Computed values

Calculations on NbTeS$_{4}$ in C2/m with r²SCAN+D3(BJ) (remark: doubtful: the cell and its end members may not have kept one structure) yield a mixing energy relative to TeS$_{2}$ and NbS$_{2}$ in the C2 structure of 76.25 meV per atom.